Simulation summary

NH3(ads) → NH2(ads) + H(ads) on Ru(0001) with 1.3 nm⁻² of preadsorbed hexafluoroacetylacetonate, 1.59 nm² cell, hfac: hexafluoroacetylacetonate; optB88-vdW//rev-vdW-DF2 (remark: the same calculation in rev-vdW-DF2 missed its lab check on clean surfaces' barriers; any barrier to entering the layer is left out); ETS − E(gas-phase reactant) -0.07 eV